crystal & case & method & maximum host-atom displacement induced by all H atoms in the cell [Å] & lattice distortion energy of the host per cell, induced by all H atoms together [eV] \\
\hline
subsurface H_i in Rh(111) & 8 H adatoms per cell (14.2 nm⁻²), the most weakly bound one moved to its preferred site between 2.15 and 4.3 Å deep while the rest remain adsorbed & rev-vdW-DF2 & 0.09 & 0.20 \\